Relaxed structures from a DFT study of the aqueous equilibrium [ReO3(OH)(H2O)] + H3PO4 ⇌ [ReO3(H2PO4)(H2O)2]; ligand, in any protonation state: phosphate

They can include metastable forms and fragments. Learned potentials proposed many of the starting structures.

A dissolved species (6 H, 9 O, 1 P and 1 Re atoms, singlet), relaxed in B3LYP-D4 in a continuum of water:
17
pbc="F F F"
Re -1.059 0.747 1.386
O -0.325 -0.94 0.478
P 0.352 -1.417 -0.815
O -0.231 -0.877 -2.068
O 0.309 -2.993 -0.848
O 1.868 -0.98 -0.571
O -0.379 0.301 2.894
O -1.399 1.199 -0.806
O -2.653 0.126 1.454
O -1.279 2.444 1.529
O 1.049 1.4 0.776
H 0.703 -3.447 -0.081
H 2.467 -1.069 -1.333
H -1.06 2.067 -1.081
H -1.048 0.533 -1.456
H 1.62 0.728 0.349
H 1.066 2.178 0.194

A dissolved species (4 H, 8 O, 1 P and 1 Re atoms, singlet), relaxed in B3LYP-D4 in a continuum of water:
14
pbc="F F F"
Re -0.371 -1.01 -1.849
O -0.546 -0.092 0.374
P 0.326 0.879 1.093
O 0.334 0.684 2.651
O 1.811 0.835 0.602
O -0.07 2.388 0.924
O 1.302 -0.672 -1.565
O -0.385 -1.914 -3.295
O -1.224 0.428 -2.218
O -1.245 -2.28 -0.771
H 0.497 -0.225 2.964
H 1.897 0.332 -0.25
H -0.977 2.631 1.184
H -1.348 -1.982 0.154

A dissolved species (4 H, 8 O, 1 P and 1 Re atoms, singlet), relaxed in B3LYP-D4 in a continuum of water:
14
pbc="F F F"
Re -0.357 -1.866 -0.102
O 0.28 -0.383 -1.093
P 0.834 1.099 -1.13
O 1.232 1.541 -2.472
O 2.005 0.986 -0.07
O -0.301 1.993 -0.519
O -2.055 -2.055 -0.052
O -1.149 0.24 1.247
O 0.204 -3.154 -1.067
O 0.316 -2.144 1.442
H 2.565 1.779 0.019
H -0.739 1.54 0.259
H -2.103 0.16 1.414
H -0.73 0.265 2.124

A dissolved species (6 H, 9 O, 1 P and 1 Re atoms, singlet), relaxed in B3LYP-D4 in a continuum of water:
17
pbc="F F F"
Re -1.082 0.754 1.323
O -0.338 -0.911 0.395
P 0.342 -1.394 -0.895
O -0.195 -0.798 -2.143
O 0.216 -2.965 -0.968
O 1.871 -1.047 -0.612
O -0.368 0.32 2.819
O -1.442 1.211 -0.858
O -2.668 0.117 1.424
O -1.312 2.448 1.476
O 1.002 1.436 0.614
H 0.6 -3.464 -0.223
H 2.478 -1.159 -1.366
H -1.128 2.093 -1.121
H -1.06 0.565 -1.513
H 1.427 2.055 1.23
H 1.657 0.738 0.419

A dissolved species with 12 outer waters (30 H, 21 O, 1 P and 1 Re atoms, singlet), relaxed in B3LYP-D4 in a continuum of water:
53
pbc="F F F"
Re -2.259 0.131 -0.296
O -1.389 -1.696 -0.591
P -0.449 -2.412 -1.597
O -0.943 -2.34 -3.006
O -0.285 -3.878 -1.106
O 0.958 -1.698 -1.434
O -2.261 -0.103 1.417
O -1.804 0.243 -2.487
O -3.804 -0.438 -0.775
O -2.394 1.841 -0.452
O -0.106 0.537 -0.18
H 0.028 -4.003 -0.118
H 1.334 -1.21 -2.272
H -1.066 0.863 -2.761
H -1.605 -0.623 -2.914
H 0.468 -0.174 -0.528
H 0.277 1.412 -0.494
O -0.498 -2.087 2.686
H 0.253 -1.459 2.805
H -1.171 -1.563 2.215
O 3.427 1.852 -0.096
H 4.102 1.877 -0.791
H 3.274 0.889 0.083
O 1.839 -0.412 -3.428
H 1.317 0.43 -3.431
H 2.762 -0.147 -3.292
O -0.714 3.776 0.987
H -1.428 3.367 0.463
H -0.567 3.112 1.703
O 0.437 -4.173 1.297
H 0.091 -3.388 1.812
H 1.403 -4.125 1.37
O 0.221 1.78 -3.247
H 0.518 2.31 -2.465
H 0.083 2.404 -3.976
O 2.94 -0.77 0.583
H 2.338 -1.231 -0.027
H 2.406 -0.593 1.392
O 1.017 2.797 -0.889
H 1.928 2.567 -0.567
H 0.552 3.319 -0.19
O 1.504 -0.194 2.871
H 0.878 0.576 2.88
H 2.014 -0.133 3.692
O -1.309 2.324 5.344
H -1.058 3.223 5.609
H -0.913 1.752 6.021
O -3.642 -2.901 -3.423
H -3.682 -3.628 -4.061
H -2.681 -2.737 -3.294
O -0.449 1.699 2.809
H -1.133 1.115 2.428
H -0.762 1.917 3.721

A dissolved species with 12 outer waters (30 H, 21 O, 1 P and 1 Re atoms, singlet), relaxed in B3LYP-D4 in a continuum of water:
53
pbc="F F F"
Re 1.267 4.777 1.385
O 1.659 2.86 2.022
P 1.675 1.41 1.5
O 0.41 1.043 0.766
O 1.951 0.51 2.73
O 2.926 1.375 0.533
O 2.757 5.348 2.018
O -0.347 3.61 0.317
O 0.149 5.027 2.662
O 0.835 5.978 0.234
O 2.45 3.963 -0.366
H 1.723 -0.528 2.622
H 2.981 0.608 -0.143
H -0.234 3.676 -0.665
H -0.301 2.636 0.496
H 2.863 3.087 -0.197
H 1.882 3.834 -1.173
O 1.417 -1.908 2.508
H 1.437 -2.158 1.55
H 0.474 -2.01 2.797
O -2.508 -3.878 1.653
H -2.021 -3.307 2.295
H -1.86 -4.536 1.359
O -1.977 0.068 1.733
H -2.338 -0.468 0.992
H -1.124 0.431 1.399
O 0.545 0.72 -1.934
H 0.447 0.851 -0.958
H 1.457 0.375 -2.009
O -4.403 -2.234 -2.347
H -3.642 -2.417 -2.952
H -4.916 -3.056 -2.331
O -2.806 -1.799 -0.142
H -2.772 -2.609 0.422
H -3.474 -1.969 -0.848
O 3.02 -0.502 -1.218
H 3.904 -0.752 -1.525
H 2.6 -1.324 -0.848
O 1.572 -2.526 -0.162
H 0.749 -2.37 -0.702
H 1.835 -3.442 -0.336
O 0.59 3.428 -2.214
H 0.568 2.44 -2.302
H 0.4 3.803 -3.087
O -2.111 -2.553 -3.849
H -1.911 -3.463 -4.118
H -1.47 -2.351 -3.123
O -0.561 -1.849 -1.675
H -0.27 -0.923 -1.841
H -1.35 -1.782 -1.075
O -1.205 -2.028 3.223
H -1.523 -1.2 2.763
H -1.417 -1.917 4.162

A dissolved species with 12 outer waters (28 H, 20 O, 1 P and 1 Re atoms, singlet), relaxed in B3LYP-D4 in a continuum of water:
50
pbc="F F F"
Re 0.201 -2.53 -0.82
O 0.37 -1.013 0.858
P 1.354 -0.613 1.919
O 1.537 -1.705 3.023
O 2.802 -0.362 1.441
O 0.849 0.713 2.601
O 1.412 -3.373 0.066
O -0.23 -3.648 -2.046
O 0.88 -1.228 -1.729
O -1.542 -2.401 -0.136
H 0.663 -2.155 3.345
H 2.968 0.514 0.864
H -0.132 0.95 2.426
H -1.746 -1.967 0.755
O -1.578 1.862 -0.511
H -0.641 1.816 -0.849
H -1.914 2.732 -0.773
O 1.149 2.647 -3.887
H 0.321 2.384 -4.367
H 1.132 3.615 -3.86
O -2.844 -0.322 -1.679
H -2.423 0.471 -1.271
H -2.503 -1.073 -1.157
O -0.645 -2.799 3.745
H -1.334 -2.294 3.243
H -0.841 -2.648 4.683
O -1.092 1.78 -5.17
H -1.324 0.897 -4.779
H -1.865 2.34 -5.002
O -1.606 1.239 2.08
H -2.036 1.924 2.615
H -1.639 1.547 1.129
O 2.32 3.144 2.352
H 1.693 3.87 2.214
H 1.763 2.364 2.552
O -1.614 -0.659 -4.086
H -2.215 -1.191 -4.628
H -2.079 -0.551 -3.215
O 0.94 1.544 -1.422
H 1.028 1.954 -2.323
H 0.935 0.576 -1.571
O 3.145 1.742 0.139
H 2.366 1.748 -0.48
H 2.92 2.405 0.836
O -2.329 -1.382 2.145
H -3.289 -1.491 2.225
H -2.156 -0.407 2.17
O 3.262 -3.894 2.242
H 2.783 -3.921 1.395
H 2.821 -3.154 2.698

A dissolved species with 12 outer waters (28 H, 20 O, 1 P and 1 Re atoms, singlet), relaxed in B3LYP-D4 in a continuum of water:
50
pbc="F F F"
Re -0.212 -0.415 -3.328
O -0.472 0.576 -1.219
P 0.287 1.517 -0.333
O 1.795 1.139 -0.191
O 0.309 2.989 -0.822
O -0.401 1.461 1.079
O 1.403 0.167 -3.144
O -0.139 -1.334 -4.775
O -1.314 0.847 -3.722
O -0.802 -1.794 -2.232
H 1.963 0.141 0.047
H -0.233 3.687 -0.246
H -0.09 2.134 1.786
H -0.668 -1.83 -1.203
O 2.152 -1.304 0.385
H 1.231 -1.671 0.395
H 2.569 -1.658 -0.442
O 0.463 3.198 2.761
H 1.423 2.928 2.718
H 0.184 3.069 3.681
O -3.221 0.777 -0.642
H -2.307 0.718 -0.996
H -3.165 0.235 0.169
O -0.426 -2.168 0.242
H -1.092 -1.716 0.818
H -0.574 -3.148 0.306
O 3.053 -0.45 2.908
H 2.763 -0.837 2.053
H 2.396 -0.749 3.554
O -0.985 4.564 0.631
H -0.6 4.336 1.5
H -1.887 4.143 0.617
O -3.389 3.35 0.376
H -3.897 3.263 1.197
H -3.322 2.429 0.017
O 2.94 2.254 2.272
H 2.744 2.119 1.327
H 2.988 1.327 2.611
O 3.071 -2.008 -2.075
H 4.018 -1.886 -2.241
H 2.633 -1.275 -2.549
O -2.168 -0.609 1.629
H -1.561 0.161 1.63
H -2.41 -0.762 2.555
O -0.668 -4.857 0.064
H -1.537 -5.219 0.295
H -0.641 -4.856 -0.925
O -0.447 -4.529 -2.664
H -1.159 -4.893 -3.211
H -0.598 -3.558 -2.661
